* (311)-oriented L12 Ni3Ge surface (Pm-3m, No. 221), 4.3 Å film: BEEF-vdW (remark: doubtful: it includes the strain energy of another functional's geometry) E_surf 1.8 J/m^2
* Co-Pd-Ni compound Co3PdNi2 (P4/mmm, No. 123), (101)-oriented surface, 7.3 Å film: PET-OMat-S (machine-learned potential) E_surf 2.1 J/m^2
* Ca-Au-Bi compound Ca2AuBi (Fm-3m, No. 225), (110)-oriented surface, 5.3 Å film: LAK (remark: doubtful: it includes the strain energy of another functional's geometry) E_surf 0.5 J/m^2
* La-Cu-Sn compound La3Cu2Sn2 (Immm, No. 71), (100)-oriented surface, 4.4 Å film: DFT (LDA) (remark: doubtful: it includes the strain energy of another functional's geometry) E_surf 1.1 J/m^2
* Au-Sn compound AuSn (Pnma, No. 62), (100)-oriented surface, 4.3 Å film: DFT (r2SCAN) E_surf 0.6 J/m^2
* samarium thallium selenide (SmTlSe2) (R-3m, No. 166), (11-20)-oriented surface, 4.2 Å film: mBEEF (remark: doubtful: it includes the strain energy of another functional's geometry) E_surf 0.4 J/m^2
* platinum tin sulfide (PtSnS) (Pca21, No. 29), (100)-oriented surface, 9.2 Å film: hybrid DFT (HSE06) E_surf 1.1 J/m^2
* Pt-Au-Ag compound PtAuAg2 (P-6m2, No. 187), (11-20)-oriented surface, 5.6 Å film: MACE-MPA-0 (machine-learned potential) E_surf 1.1 J/m^2
* (100)-oriented Zn2SnGeAs4 surface (I-4, No. 82), 11.5 Å film: DFT (r2SCAN) E_surf 0.9 J/m^2
* Hf2C (Fd-3m), (110) surface, 8.1 Å film: hybrid DFT (HSE06) (remark: doubtful: it includes the strain energy of another functional's geometry) E_surf 3.1 J/m^2
* barium titanium fluoride (BaTiF6) (R-3m, No. 166), (11-20)-oriented surface, 14.8 Å film: HISS+SOC (remark: doubtful: it includes the strain energy of another functional's geometry) E_surf 0.2 J/m^2
* (10-11)-oriented RaAs2O6 surface (P-31m, No. 162), 3.5 Å film: PET-MAD-S 1.6 (machine-learned potential) E_surf 0.4 J/m^2
* hafnium zirconium nitride (Hf6Zr2N) (Fm-3m, No. 225), (111)-oriented surface, 10.3 Å film: optB88-vdW (remark: doubtful: it includes the strain energy of another functional's geometry) E_surf 1.9 J/m^2
* titanium ruthenium silicide (TiRu5Si4) (P4/mmm, No. 123), (110)-oriented surface, 4.2 Å film: DFT-PBEsol E_surf 2.2 J/m^2
* Fe-Pt compound Fe2Pt3 (Fdd2, No. 43), (100)-oriented surface, 6.9 Å film: PET-OMat-S (machine-learned potential) E_surf 1.5 J/m^2
* (001)-oriented trirutile MgBi2O6 surface, 19.6 Å film: DFT (r2SCAN) E_surf 1.7 J/m^2
* Ir3Se2Te4 (C2/m), (110) surface, 15.4 Å film: DFT (r2SCAN) E_surf 1.1 J/m^2
* strontium scandium copper telluride (SrScCuTe3) (P21/m, No. 11), (010)-oriented surface, 6.3 Å film: DFT-PBEsol E_surf 0.7 J/m^2
* Au3Sn2Bi2 (C2/m), (110) surface, 8.1 Å film: hybrid DFT (HSE06) (remark: doubtful: it includes the strain energy of another functional's geometry) E_surf 0.4 J/m^2
* (110)-oriented orthorhombic NiGe surface (Pnma, No. 62), 7.2 Å film: DFT (r2SCAN) (remark: doubtful: it includes the strain energy of another functional's geometry) E_surf 1.7 J/m^2
* Nb-Ru compound Nb8Ru (I4/mmm, No. 139), (101)-oriented surface, 9.2 Å film: hybrid DFT (HSE06) (remark: doubtful: it includes the strain energy of another functional's geometry) E_surf 2.7 J/m^2
* Ta-V-Fe compound TaV2Fe3 (P4/mmm, No. 123), (101)-oriented surface, 10.7 Å film: DFT (r2SCAN) E_surf 3.2 J/m^2
* titanium vanadium tungsten nitride (TiV2WN2) (Imm2, No. 44), (100)-oriented surface, 3.9 Å film: PET-OMAD-S (machine-learned potential) E_surf 2.2 J/m^2
* Hf2Zn3 (Cmcm), (001) surface, 8.4 Å film: HISS (remark: doubtful: it includes the strain energy of another functional's geometry) E_surf 1.9 J/m^2